Simulation summary

Sr2Pd4GeAs3 [P-4m2] was studied in r²SCAN, where its L* (CIELAB colour) equals 80, its color coordinate a* equals -3, its CIELAB b* (+ yellow, − blue) equals 29 and its C* value in CIELAB color space equals 30.

Within r²SCAN, α-Pt2Si is found to have a L* (CIELAB colour) of 82, a color coordinate a* of 1, a CIELAB b* (+ yellow, − blue) of 3 and a C* value in CIELAB color space of 4.

Rh6PtCu [C2/m] was studied in r²SCAN, where its L* (CIELAB colour) equals 91, its color coordinate a* equals 0.00, its CIELAB b* (+ yellow, − blue) equals 2 and its C* value in CIELAB color space equals 2.

Within r²SCAN, CaLaPdPt [Amm2] is found to have a L* (CIELAB colour) of 73, a color coordinate a* of -1, a CIELAB b* (+ yellow, − blue) of 0.00 and a C* value in CIELAB color space of 1.

Sc2TaPt9 [P4/mmm] was studied in r²SCAN, where its L* (CIELAB colour) equals 81, its color coordinate a* equals -3, its CIELAB b* (+ yellow, − blue) equals -1 and its C* value in CIELAB color space equals 3.

Nb2NiTe2Se4 [C2/m] was studied in r2SCAN+rVV10, where its L* (CIELAB colour) equals 67, its color coordinate a* equals 5, its CIELAB b* (+ yellow, − blue) equals -1 and its C* value in CIELAB color space equals 6.

Within r²SCAN, La8CoNiIr2 [Cmmm] is found to have a L* (CIELAB colour) of 77, a color coordinate a* of 5, a CIELAB b* (+ yellow, − blue) of 11 and a C* value in CIELAB color space of 12.

Within r²SCAN, Y3AgIn2 [P4/mmm] is found to have a L* (CIELAB colour) of 80, a color coordinate a* of 0.00, a CIELAB b* (+ yellow, − blue) of -1 and a C* value in CIELAB color space of 1.

TaW5Mo6 [Immm] was studied in r²SCAN, where its L* (CIELAB colour) equals 78, its color coordinate a* equals 2, its CIELAB b* (+ yellow, − blue) equals -1 and its C* value in CIELAB color space equals 3.

Within r²SCAN, Y3Ag4SnS8 [R-3m] is found to have a L* (CIELAB colour) of 56, a color coordinate a* of 5, a CIELAB b* (+ yellow, − blue) of -2 and a C* value in CIELAB color space of 5.

Within r²SCAN, RuPt2Sn4 [R-3m] is found to have a L* (CIELAB colour) of 76, a color coordinate a* of 0.00, a CIELAB b* (+ yellow, − blue) of -4 and a C* value in CIELAB color space of 4.

Ba3Au2Al2 [Immm] was studied in r²SCAN, where its L* (CIELAB colour) equals 80, its color coordinate a* equals -1, its CIELAB b* (+ yellow, − blue) equals 12 and its C* value in CIELAB color space equals 12.

Within r²SCAN, Nb4AuSnC2 [P-6m2] is found to have a L* (CIELAB colour) of 75, a color coordinate a* of 5, a CIELAB b* (+ yellow, − blue) of -1 and a C* value in CIELAB color space of 5.

ZnIn2Sn [P4/mmm] was studied in r²SCAN, where its L* (CIELAB colour) equals 95, its color coordinate a* equals -1, its CIELAB b* (+ yellow, − blue) equals -1 and its C* value in CIELAB color space equals 1.

LaAu2Ge3 [I4/mmm] was studied in r²SCAN, where its L* (CIELAB colour) equals 80, its color coordinate a* equals -3, its CIELAB b* (+ yellow, − blue) equals -1 and its C* value in CIELAB color space equals 4.

Mg3Ni2Cu [Cmmm] was studied in r²SCAN, where its L* (CIELAB colour) equals 80, its color coordinate a* equals 1, its CIELAB b* (+ yellow, − blue) equals -4 and its C* value in CIELAB color space equals 4.

CaZnAl [Imm2] was studied in r²SCAN, where its L* (CIELAB colour) equals 83, its color coordinate a* equals 0.00, its CIELAB b* (+ yellow, − blue) equals 4 and its C* value in CIELAB color space equals 4.

Within r²SCAN, VFeRhIr [I-4m2] is found to have a L* (CIELAB colour) of 84, a color coordinate a* of -1, a CIELAB b* (+ yellow, − blue) of -2 and a C* value in CIELAB color space of 2.

CuAu6Sb [P4/mmm] was studied in r²SCAN, where its L* (CIELAB colour) equals 85, its color coordinate a* equals 2, its CIELAB b* (+ yellow, − blue) equals 7 and its C* value in CIELAB color space equals 7.

Sc4Cu3Al [P4/mmm] was studied in r²SCAN, where its L* (CIELAB colour) equals 71, its color coordinate a* equals 2, its CIELAB b* (+ yellow, − blue) equals 3 and its C* value in CIELAB color space equals 4.

Within r²SCAN, Nb5Mo4Au [P4/mmm] is found to have a L* (CIELAB colour) of 81, a color coordinate a* of 3, a CIELAB b* (+ yellow, − blue) of 4 and a C* value in CIELAB color space of 5.

Within r2SCAN+rVV10, Ba2SnGeN [P21/m] is found to have a L* (CIELAB colour) of 67, a color coordinate a* of -4, a CIELAB b* (+ yellow, − blue) of 3 and a C* value in CIELAB color space of 5.

Zr2NbGa [P4/mmm] was studied in r²SCAN, where its L* (CIELAB colour) equals 80, its color coordinate a* equals 1, its CIELAB b* (+ yellow, − blue) equals 1 and its C* value in CIELAB color space equals 1.

Within r²SCAN, La2Pd2Cu3 [C2/m] is found to have a L* (CIELAB colour) of 77, a color coordinate a* of 3, a CIELAB b* (+ yellow, − blue) of 6 and a C* value in CIELAB color space of 7.

Within r²SCAN, SmMgGa [P-62m] is found to have a L* (CIELAB colour) of 82, a color coordinate a* of -4, a CIELAB b* (+ yellow, − blue) of 6 and a C* value in CIELAB color space of 7.

Within r²SCAN, CoBe3 [I4/mmm] is found to have a L* (CIELAB colour) of 77, a color coordinate a* of 2, a CIELAB b* (+ yellow, − blue) of 5 and a C* value in CIELAB color space of 5.

RhAl2 [Fd-3m] was studied in r²SCAN, where its L* (CIELAB colour) equals 79, its color coordinate a* equals 0.00, its CIELAB b* (+ yellow, − blue) equals 2 and its C* value in CIELAB color space equals 2.

Within r²SCAN, Ti6CN5 [C2/m] is found to have a L* (CIELAB colour) of 71, a color coordinate a* of 28, a CIELAB b* (+ yellow, − blue) of 29 and a C* value in CIELAB color space of 40.

Within r²SCAN, Y2Ag2Sn3 [Cmcm] is found to have a L* (CIELAB colour) of 78, a color coordinate a* of 2, a CIELAB b* (+ yellow, − blue) of -2 and a C* value in CIELAB color space of 3.

Ni3Pt [P63/mmc] was studied in r²SCAN, where its L* (CIELAB colour) equals 85, its color coordinate a* equals 2, its CIELAB b* (+ yellow, − blue) equals 5 and its C* value in CIELAB color space equals 5.

Within r²SCAN, CaLa2Zn2 [Cmcm] is found to have a L* (CIELAB colour) of 84, a color coordinate a* of -2, a CIELAB b* (+ yellow, − blue) of 2 and a C* value in CIELAB color space of 2.

Within r²SCAN, Sr2Rh3PtAs4 [P-4m2] is found to have a L* (CIELAB colour) of 74, a color coordinate a* of -1, a CIELAB b* (+ yellow, − blue) of 9 and a C* value in CIELAB color space of 9.